1. Tl(0001) (P63/mmc)/SiO2(001) (P41212) stack: r2SCAN+rVV10 with HSE06 band edges (remark: this method failed a lab check: a barrier's change between two metals on one substrate) Schottky barrier height for electrons 3.25 eV, Schottky barrier height for holes 4.30 eV
2. LiZnP(110) (F-43m)/BP(110) (F-43m) junction: r2SCAN+rVV10 work of separation W_sep 1.03 J/m2, shortest nearest-neighbour distance across the interface 2.00 angstrom, interface dipole potential -1.69 eV
3. PbZr0.25Ti0.75O3/CaSnO3 on SrTiO3(001): a dielectric-dependent hybrid + spin-orbit coupling valence band discontinuity ΔEv (positive if higher in PbZr0.25Ti0.75O3) 1.986 eV, calculated bandgap of PbZr0.25Ti0.75O3 2.437 eV, calculated bandgap of CaSnO3 5.189 eV
4. ScRu on Si(001): r2SCAN with HSE06 band edges (remark: this method failed its lab check) Schottky barrier height for electrons 0.26 eV, Schottky barrier height for holes 0.86 eV
5. V2AlC(0001) (P63/mmc)/GdAlO3(100) (Pnma) stack: r2SCAN+rVV10 with HSE06 band edges (remark: this method failed a lab check: a barrier's change between two metals on one substrate; 4f levels left out) Schottky barrier height for electrons 2.29 eV, Schottky barrier height for holes 4.55 eV
6. NbAu2/ZnSe(001): r2SCAN with HSE06 band edges (remark: this method failed its lab check) Schottky barrier height for electrons 1.32 eV, Schottky barrier height for holes 0.97 eV
7. TiN(001) coating on In2O3(0001) (corundum type): r2SCAN+rVV10 with HSE06 band edges Schottky barrier height for electrons -1.37 eV
8. Ca2Si(100) (Pnma)/WSe2(0001) (P63/mmc): r2SCAN+rVV10 with HSE06 band edges valence band discontinuity ΔEv (positive if higher in Ca2Si) 1.25 eV, conduction band discontinuity ΔEc (positive if higher in Ca2Si) 0.51 eV
9. BaF2(110) (Fm-3m)/RuO2(100) (P42/mnm) junction: r2SCAN+rVV10 (remark: this method missed its lab check) total (electronic + ionic) out-of-plane dielectric constant of the film 7.42
10. Fm-3m Rb2S(110) on Fd-3m Si(110): r2SCAN+rVV10 work of separation W_sep 0.93 J/m2, shortest nearest-neighbour distance across the interface 2.18 angstrom, interface dipole potential -3.33 eV
11. Ge/In0.1875Al0.8125As0.75P0.25 heterojunction on Ge(110): HSE06 + spin-orbit coupling valence band discontinuity ΔEv (positive if higher in Ge) 1.160 eV, calculated bandgap of Ge 0.716 eV, calculated bandgap of In0.1875Al0.8125As0.75P0.25 1.923 eV
12. crystalline Nb3Ir on top of amorphous HfO2, with 4.5 O/nm² at the interface: DFT (r2SCAN) (remark: a learned potential made the glass; this method failed its lab check) effective workfunction Φ_eff 4.093 eV
13. IrGe/6H-SiC(000-1): DFT (r2SCAN) interfacial energy γ 1.25 J/m2
14. TaIr3/AlP(110): r2SCAN with HSE06 band edges (remark: this method failed its lab check) Schottky barrier height for electrons 0.69 eV, Schottky barrier height for holes 1.57 eV
15. Ag(111) coating on rock salt-structured NaF(001): r2SCAN+rVV10 (remark: this method failed a lab check: a work of adhesion's change between two substrates) work of separation W_sep 0.36 J/m2, work of adhesion Wad (at most 2γ_metal) 0.36 J/m2, angle of contact 135 °
16. P63/mmc Lu(10-10) on Pnma Sn2S3(001): r2SCAN+rVV10 with HSE06 band edges (remark: this method failed a lab check: a barrier's change between two metals on one substrate) Schottky barrier height for electrons 0.10 eV, Schottky barrier height for holes 1.12 eV